Computed values

DFT-r2SCAN predicts that Sc₄Hf₃O₁₂ (space group P1̄, no. 2) has a m_e* (DOS) of 3.8 m₀, an electron effective density of states (Nc) at room temperature of 1.8e+20 cm^-3, an E_CB2 − E_CB1 of 0.02 eV, a hole mass of 4.3 m₀, a valence-band density-of-states effective mass of 8.5 m₀ and a valence band effective density of states N_v at room temperature of 6.2e+20 cm^-3.

DFT-r2SCAN gives Ca₄SbAsO (space group I4mm, no. 107) a m_e* (DOS) of 0.36 m₀, an electron effective density of states (Nc) at room temperature of 5.4e+18 cm^-3, an E_CB2 − E_CB1 of 0.44 eV, a hole mass of 0.45 m₀, a valence-band density-of-states effective mass of 0.99 m₀ and a valence band effective density of states N_v at room temperature of 2.5e+19 cm^-3.

r²SCAN+U gives Mn₂GaCrO₆ (space group P1, no. 1) a m_e* (DOS) of 6.3 m₀, an electron effective density of states (Nc) at room temperature of 4e+20 cm^-3, a spacing of the two lowest conduction bands in the spin channel of the CBM of 0.15 eV, a hole mass of 6.5 m₀, a valence-band density-of-states effective mass of 12 m₀ and a valence band effective density of states N_v at room temperature of 1e+21 cm^-3.

DFT-r2SCAN predicts that MgTe3O8 (space group C2/c) has a m_e* (DOS) of 0.53 m₀, an electron effective density of states (Nc) at room temperature of 9.7e+18 cm^-3, an E_CB2 − E_CB1 of 0.06 eV, a hole mass of 1.1 m₀, a valence-band density-of-states effective mass of 5.1 m₀ and a valence band effective density of states N_v at room temperature of 2.9e+20 cm^-3.

DFT-r2SCAN gives K₂Mn₃S₄ (space group P2/c, no. 13) a m_e* (DOS) of 6.5 m₀, an electron effective density of states (Nc) at room temperature of 4.2e+20 cm^-3, a spacing of the two lowest conduction bands in the spin channel of the CBM of 0.01 eV, a hole mass of 3.2 m₀, a valence-band density-of-states effective mass of 3.9 m₀ and a valence band effective density of states N_v at room temperature of 1.9e+20 cm^-3.

r²SCAN+rVV10 gives KScGeTe₃ (space group P2₁/m, no. 11) a m_e* (DOS) of 1.2 m₀, an electron effective density of states (Nc) at room temperature of 3.3e+19 cm^-3, an E_CB2 − E_CB1 of 0.18 eV, a hole mass of 1.1 m₀, a valence-band density-of-states effective mass of 2.2 m₀ and a valence band effective density of states N_v at room temperature of 8.2e+19 cm^-3.

DFT-r2SCAN predicts that Li₂PbSiSe₃S (space group Cm, no. 8) has a m_e* (DOS) of 1.1 m₀, an electron effective density of states (Nc) at room temperature of 3e+19 cm^-3, an E_CB2 − E_CB1 of 0.53 eV, a hole mass of 0.74 m₀, a valence-band density-of-states effective mass of 1.9 m₀ and a valence band effective density of states N_v at room temperature of 6.6e+19 cm^-3.

DFT-r2SCAN gives RbTcF6 (space group R-3m) a m_e* (DOS) of 15 m₀, an electron effective density of states (Nc) at room temperature of 1.4e+21 cm^-3, a spacing of the two lowest conduction bands in the spin channel of the CBM of 4.00 eV, an energy offset to the CBM of the other spin channel of 0.90 eV, a hole mass of 11 m₀ and a valence-band density-of-states effective mass of 5.8 m₀.